Task: estimate the r²SCAN result for D019 Al3Y(0001) under a thin melt-quenched SiO2 layer (areal atomic density of layer 39 nm⁻², 2 samples averaged, 137 Å² periodic surface cell) (remark: a learned potential made the layer).
Answer: mean Al-O bond length between added atoms and substrate 1.83 Å, mean Al-Si bond length between added atoms and substrate 2.58 Å, mean Y-O bond length between added atoms and substrate 2.34 Å and mean Y-Si bond length between added atoms and substrate 2.97 Å

Q: What does transition-state theory on HSE06-D3(BJ)//r2SCAN+rVV10 with a ωB97M-V cluster correction give for the reaction SiH2Cl2(g) → SiH2Cl* + Cl* (dissociative adsorption) at the two atoms of one dimer (bare Si and bare Si) on H-covered silicon (001) surface with 2×1 periodicity, apart from the reaction site, containing one C atom in the nearest like top-layer site not bonded to the reaction site (2.36 nm² simulation cell) (remark: r2SCAN+rVV10 missed its lab check on barriers)?
A: The log₁₀ of the first-order rate constant for reaction from the adsorbed state, in s⁻¹, at 800 °C is 10.9 and the log₁₀ of the first-order rate constant for reaction from the adsorbed state, in s⁻¹, at 1000 °C is 11.0.

Q: What does LAK + Boltzmann transport with a constant mean free path give for SrNi12B6 (space group R-3m) (r2SCAN structure) (remark: the same calculation in r2SCAN missed its lab check)?
A: The low-field ordinary Hall constant at 295 K for a field applied along the a direction (positive if hole-like) is -1.36 ×10⁻¹⁰ m³/C, the R<sub>H</sub> (ordinary, B → 0, B ∥ c, T = 295 K, negative if electron-like) is -0.435 ×10⁻¹⁰ m³/C and the direction-averaged ordinary low-field Hall coefficient R<sub>H</sub> at 295 K (negative for electrons) is -1.05 ×10⁻¹⁰ m³/C.

Q: What does ωB97X-D3(BJ) give for gaseous NbO2Br⁻ (doublet, anion of: bromodioxoniobium)?
A: The Hirshfeld charge on Nb is 0.48 e, the Hirshfeld charge q(O) per atom is -0.55 e, the Hirshfeld charge on Br is -0.39 e, the Hirshfeld atomic spin population of niobium is 0.95, the Hirshfeld N<sub>α</sub> − N<sub>β</sub> for each O atom is 0.01 and the Hirshfeld atomic spin population of bromine is 0.02.

Task: estimate the CCSD(T)//PBE0-D3(BJ) result for the gas-phase reaction MoO2Cl2 → MoOCl2 + O (remark: not checked against measurements).
Answer: BDE at 298 K 589.6 kJ/mol

Q: What does binary-encounter-Bethe (BEB) theory on Hartree-Fock orbitals with an ωB97M-V threshold give for gaseous Rh(NH2) (name: amidorhodium) (remark: not checked against measurements; Hartree-Fock's electronic state may differ from DFT's)?
A: The total electron-impact ionization cross section at 8 eV is 0.0459 Å², the total electron-impact ionization cross section at 10 eV is 0.472 Å², the total electron-impact ionization cross section at 12 eV is 1.22 Å², the total electron-impact ionization cross section at 15 eV is 2.49 Å², the total electron-impact ionization cross section at 20 eV is 4.47 Å² and the total electron-impact ionization cross section at 30 eV is 6.94 Å².

Q: What does r2SCAN+rVV10 give for ZrCp(NMe2)3 adsorbed on hydroxylated wurtzite ZnO(10-10), with 3.0 terminal OH, 3.0 bridging OH and 3.0 H2O per nm² (adsorbed without dissociation, 0.75/nm²) (remark: at best metastable, as a reacted form is lower in r2SCAN+rVV10)?
A: The shortest interfacial Zr-O bond, adsorbate Zr to substrate O is 2.17 Å, the minimum H-bond length, surface O-H···N (H···acceptor distance) is 1.64 Å, the largest Δd(Zr-N) on adsorption is 0.165 Å, the largest Δd(Zr-C) on adsorption is 0.056 Å and the largest Δd(C-N) on adsorption is 0.016 Å.

Task: estimate the r2SCAN+rVV10 result for the reaction SnH2* → Sn* + H2(g) (elimination from an adsorbed fragment; the group's H leaves with one of its own H atoms) bridging neighbouring atoms of two dimers in one row (Ge and Ge) on otherwise clean Si(001)-2×1, with its top layer of Ge (2.36 nm² cell) (remark: not checked against measurements; the surface rearranged as it relaxed).
Answer: energy barrier measured from the start of the path 0.86 eV and ΔE‡_rev (adsorbed products) 1.03 eV

Task: estimate the r²SCAN result for an H atom (neighbours Zn at 1.69 Å (which has 3 O), Zn at 1.72 Å (3 O), In at 2.34 Å (2 O); nearest O at 2.57 and 2.81 Å) at an O vacancy holding one H (charge -1; as H on metal; the missing O was bonded to 2 In and 2 Zn; nearest metals Zn at 1.7 Å, Zn at 1.9 Å, In at 2.7 Å, In at 2.7 Å and Ga at 3.2 Å) in amorphous InGaZnO4 (cooled at 270 K/ps) (remark: such values missed their lab check, which had only other elements; a learned potential made the glass; metals trap two of the electrons, and in HSE06 such forms are almost never as stable as charge +1; includes a lasting rearrangement of the glass).
Answer: ²H NMR quadrupolar coupling parameter C_Q 0.050 MHz and quadrupole asymmetry parameter η 0.60

Q: What does scalar-relativistic r2SCAN give for a single gas-phase pair of neutral Na and Ru atoms (stationary Ru atom bombarded by Na at the stated lab energy, classical treatment, repulsive wall only, lowest state found) (remark: not checked against measurements)?
A: The stopping cross section due to elastic nuclear collisions at 123 eV is 126 eV Å², the stopping cross section due to elastic nuclear collisions at 368 eV is 218 eV Å², the stopping cross section due to elastic nuclear collisions at 1227 eV is 360 eV Å² and the stopping cross section due to elastic nuclear collisions at 3682 eV is 510 eV Å².

Q: What does rev-vdW-DF2 give for one ruthenium atom substituting for silicon in the uppermost plane of the silicon-terminated (112) face of tetragonal WSi<sub>2</sub> (optimized geometry has Ru off its nominal site)?
A: The perpendicular height of ruthenium measured from the outermost atoms of the clean surface is -0.45 Å, the off-site relaxation distance of ruthenium is 1.00 Å, the r(Ru–nearest Si) is 2.27 Å, the r(Ru–nearest W) is 2.61 Å, the q<sub>Bader</sub>(Ru) is -1.03 e and the largest atomic displacement in the host lattice is 0.51 Å.

Q: What does B2GP-PLYP-D3(BJ)//ωB97X-D3(BJ) give for the gas-phase dissociative electron attachment e⁻ + EtCHO → CH3CHCHO + H⁻ (parent molecule: propanal) (remark: not checked against measurements)?
A: The thermodynamic threshold (T = 0 K) is 3.25 eV.

Q: What does a collision-limit estimate on CCSD(T)//PBE0-D3(BJ) give for the gas-phase reaction Li(OH) → Li + OH (remark: not checked against measurements)?
A: The log₁₀ of the upper-bound high-pressure-limit rate coefficient in s⁻¹ at 200 °C is -31.3, the log₁₀ of the upper-bound high-pressure-limit rate coefficient in s⁻¹ at 300 °C is -23.1 and the log₁₀ of the upper-bound high-pressure-limit rate coefficient in s⁻¹ at 400 °C is -17.3.

Task: estimate the r²SCAN result for a perfect crystal of hcp Ru (mode I loading normal to (10-12) at 0 K, fixed cross-section, no shear, slip suppressed by the minimum cell size, tension positive).
Answer: σ<sub>n</sub> at ε = 0% 0.0 GPa, σ<sub>n</sub> at ε = 3% 16.4 GPa, σ<sub>n</sub> at ε = 6% 28.7 GPa, σ<sub>n</sub> at ε = 9% 36.7 GPa, σ<sub>n</sub> at ε = 12% 40.6 GPa and σ<sub>n</sub> at ε = 13.5% 40.9 GPa

Q: What does r²SCAN give for one N atom captured by the Si monovacancy in orthorhombic titanium disilicide (TiSi<sub>2</sub>) (space group Fddd) (nitrogen with 1 Si and 3 Ti in its coordination shell)?
A: The N Bader charge is -1.76 e and the V<sub>Bader</sub>(N) is 12.9 Å^3.

Task: estimate the HSE06-D3(BJ)//r2SCAN+rVV10 result for the reaction O-H* + HfCl4 → O-HfCl3* + HCl (first ligand exchange) on hydroxylated monoclinic ZrO2(-111), with 2.3 terminal OH, 2.3 bridging OH and 2.3 H2O per nm² (computational cell spanning 1.33 nm^2) (remark: not checked against measurements; includes a rearrangement of the surface; other bonds change too).
Answer: adsorption energy E<sub>ads</sub> of the reactant (negative = exothermic) -3.07 eV